Calculated properties

## BaPt3 (space group R-3m, no. 166)
DFT (r2SCAN) results
volume: 25 Å³/atom

## Ti4GeB4N (space group R-3m)
DFT (PBEsol) results
shear modulus: 184 GPa
Young's modulus: 433 GPa

## HfLu6O11 (space group Cmc21, no. 36)
PBE0 results
magnetic moment: 0.0 μB/atom

## FeMo4Re2Ta3 (space group P4/mmm, no. 123)
DFT (PBEsol) results
phonon-limited resistivity at 300 K along the best direction: 11.52 μΩ cm
mean spin polarisation of a current that phonons alone scatter: -60 %
size of the mean spin polarisation of a current that phonons alone scatter: 60 %
largest spin polarisation along any direction of a current that phonons alone scatter: 60 %

## CaNiCo2O6 (space group P63/m)
DFT (r2SCAN) results
volume: 11 Å³/atom

## V4WB2P2 (space group Cmce)
DFT (PBEsol) results
shear modulus: 107 GPa
Young's modulus: 278 GPa

## ordered Hg0.5Cd0.5Te (space group Cmmm, no. 65)
r2SCAN+rVV10 results
computed band gap: 0.4 eV

## ordered Ga0.25Al0.75N (space group Pm, no. 6)
Meep, on r2SCAN with the gap of HSE06 results
wire grid's extinction ratio at 193 nm: 7.2 dB
wire grid's transmittance at 193 nm: 57 %

## Se11S (space group C2)
strained cells' levels (r2SCAN, without spin-orbit coupling) results
holes' deformation potential: 2.1 eV

## Al3Mg(10-14) surface (space group R-3m, no. 166)
DFT (r2SCAN) results
work function: 3.8 eV

## ClMgNbTe2 (space group P3m1, no. 156)
HSE06+D3 results
formation energy: -1.0 eV/atom

## Ag3In2O4 (space group P-3m1)
DFT (r2SCAN) results
magnetic moment: 0.0 μB/atom